DFT results

Ge(001)-(2×1) with no spectator adsorbates around the reaction site, reaction SiH2CH3* → SiH(CH3)* + H* (decomposition of an adsorbed fragment; the group's H moves to a surface Ge atom that is two bonds from its site, and its Si atom bonds to a surface Ge atom that is two bonds from its site) at the two atoms of one dimer (Ge-SiH2CH3 and Ge-H), A = 2.56 nm² per surface cell / rev-vdW-DF2//r2SCAN+rVV10 (remark: r2SCAN+rVV10 missed its lab check on barriers; may be too high, as neighbouring dimers tilt alike at a saddle) / barrier height: 0.92 eV / E$_a$,rev: 0.70 eV
unsupported (101) nanosheet comprising 8 cationic layers of orthorhombic Pca21-HfO$_2$, polar along c, each face carrying 3 NH in place of 3 O per 36 Å² / PBEsol on r2SCAN+rVV10 geometries (remark: not checked against measurements; includes the effect of the field from its faces' net charge; the bare film is only metastable; it may have no barrier to the lower form; only metastable) / total-energy change per substitution of NH for O on the bare film, with uptake of NH$_3$ and release of H$_2$O (negative when energetically favoured): 0.830 eV
amorphous InZnO_x (In/Zn = 2/1), In atom (bonded to 5 O; 3.69 Å from the defect) at an O vacancy holding two H (charge 0; as two H on metals; the missing O was bonded to 4 In; nearest metals In at 1.9 Å, In at 2.1 Å, In at 2.4 Å, In at 2.6 Å and In at 3.4 Å) / HSE06 on r2SCAN geometries (remark: such values missed their lab check, which had only other elements; a learned potential made the glass) / ¹¹⁵In NQCC (C_Q): -208 MHz
a shorted capacitor of polar (Pca21) Hf0.5Zr0.5O2 (001) between Si-ended CoSi2(001) electrodes, 8 cation planes thick, ordered alloy, fluorite-type CoSi2 strained to fit the film, abrupt single-domain model, polarization counted from cubic fluorite, with 1/2 F added for each outermost cation at its top interface, polarized toward the top interface / PBEsol with a finer k-mesh on r2SCAN+rVV10 geometries (remark: not checked against measurements; the electrode is strained by up to 5.1%; includes any change in the interface's reconstruction) / energy change from the stoichiometric interface (relative to F2 at 0 K, uncorrected): -3.23 eV per F added
a-Si$_2$N$_2$O with 1.7 NH$_2$/nm², 3.4 OH/nm² and 3.4 NH/nm², O atom (bonded to N and Si of the surface) of adsorbed atomic O, adsorption density 0.85 nm⁻² / PBEsol ΔSCF on r2SCAN+rVV10 geometries (remark: its lab check passed, but had no case like this; one small patch, and a learned potential made the glass; the surface is metastable, as it has a lower form; a bond of the surface opens) / BE(O 1s) relative to E$_{vac}$ of the surface prior to adsorption (single-line experimental calibration): 537.14 eV / O 1s binding energy shift relative to the substrate peak: 0.80 eV
bare Rh(111), ordered monolayer of the thiol C11H22S (R-SH → RS* + ½ H2, R = undec-10-enyl), 4.6 molecules per nm², 2 per cell / BEEF-vdW on rev-vdW-DF2 geometries (remark: not checked against measurements) / energy of reaction per attached molecule starting from the unfunctionalised substrate and the gas (negative if downhill): -2.15 eV / work function Φ of the uncoated substrate: 5.36 eV
Al2O3 on Al0.25Ga0.75N(0001), Ga atom (bonded to 4 N at 1.94 to 1.96 Å; 1.9 Å from the defect's centre; 1.6 Å into the Al0.25Ga0.75N from the interface at the N face (000-1) of Al0.25Ga0.75N) at an N dangling bond (backed by three Ga) (charge 0; spin moment 1 μB; 1.2 Å into the Al0.25Ga0.75N from the interface at the N face (000-1) of Al0.25Ga0.75N) in a stack / r2SCAN ΔSCF on HSE06 geometries (remark: atoms' shifts narrowly missed their lab check; one small model of the interface; the glass has partly ordered; the mean of any spin-split line) / Ga 2p core-level shift relative to the same atom in the defect-free structure: -0.11 eV
wurtzite GaN in P63mc, Cd on Ga's site next to interstitial Ga, charge 0, atom: N with 3 Ga at 1.90 Å and 1 Cd at 2.12 Å, 2.1 Å from the defect / r²SCAN / N Bader charge q (ground state): -1.57 e / Bader charge difference Δq of N (defective minus pristine crystal): 0.04 e